Simulation summary

According to HSE06+D3, a two-dimensional crystal of InGa5Se2S4 (space group Cm) (1 ML) has a theoretical energy band gap of 3.0 eV.

At the HSE06 level, a (010)-oriented CuMnBiSe3 surface (space group P21/m) (7.9 Å thick) (remark: not the ground state) shows a theoretical energy band gap of 1.7 eV.

According to HSE06, a (110)-oriented MoPt2Cu surface (space group P4/mmm) (7.8 Å thick) has a theoretical energy band gap of 0.0 eV.

At the LDA level, the (11-20) surface of FeCoNi3 (space group R3m) (8.6 Å film) shows a theoretical energy band gap of 0.0 eV.

At the HSEsol level, a (110)-oriented Fe4Pd4Ni surface (space group I4/mmm) (11.4 Å thick) shows a theoretical energy band gap of 0.0 eV.

According to GW (G0W0 from HSE06), SrPbTi6O14 (space group Pm) has a theoretical energy band gap of 4.0 eV.

According to HSE06, L12 Pt3Ag (space group Pm-3m) has a theoretical energy band gap of 0.0 eV.

At the LDA level, a (100) film of LaAg2Zn2 (about 8 Å thick (on the ordered crystal's own axes), with Hg for the outermost Ag) shows a theoretical energy band gap of 0.0 eV.

At the PBEsol level, a (10-11)-oriented Mg2ScPd2 surface (space group P-3m1) (12.7 Å thick) shows a theoretical energy band gap of 0.0 eV.

At the GW (G0W0 from r2SCAN) level, a (010)-oriented Ba2GeNAs surface (space group P21/m) (6.3 Å thick) shows a theoretical energy band gap of 1.4 eV.

According to r2SCAN, Zn3HgSe2Te2 (space group Amm2) has a theoretical energy band gap of 0.9 eV.

At the HSE06 level, a (110) thin film of Fe5CoNi4 (thickness ≈ 8 Å, indexed as {310} in the underlying tetragonal cell, Pd substituted for the outermost Fe) shows a theoretical energy band gap of 0.0 eV.

At the BEEF-vdW level, Fe (space group R-3m) shows a theoretical energy band gap of 0.0 eV. Measurements on Fe (phase not stated) find a band gap of 0 eV (a metal, no gap).

According to HSE12s, Al5Sb3Se3 (space group Pmm2) has a theoretical energy band gap of 1.4 eV.

According to HSE06, Be2Hg8Se6TeS3 (space group C2) has a theoretical energy band gap of 0.5 eV.

At the LDA level, Li4BaBi2 (space group C2/m) shows a theoretical energy band gap of 0.3 eV.

According to HSE06, a (010)-oriented NbVC surface (space group C2/m) (9.0 Å thick) has a theoretical energy band gap of 0.0 eV.

At the HSE06 level, MoAu5 (space group Amm2) shows a theoretical energy band gap of 0.0 eV.

According to HSE06, a (001)-oriented Ca2AgN surface (space group Cmcm) (7.3 Å thick) has a theoretical energy band gap of 0.0 eV.

According to HSEsol, a (10-10)-oriented Y3Ir2NiAl3 surface (space group P-62m) (12.0 Å thick) has a theoretical energy band gap of 0.0 eV.

According to HSE06, the (100) surface of TaV5C4 (space group C2/m) (12.3 Å film) has a theoretical energy band gap of 0.0 eV.

At the r2SCAN+rVV10 level, a (100)-oriented MnCr2TeO8 surface (space group Cmmm) (9.5 Å thick) (remark: not the ground state) shows a theoretical energy band gap of 0.0 eV.

At the HSE06 level, BaMg2FeH8 (space group P-3m1) shows a theoretical energy band gap of 3.6 eV.

At the HSE06 level, a (010)-oriented IrPTe surface (space group Pca21) (12.1 Å thick) shows a theoretical energy band gap of 1.2 eV.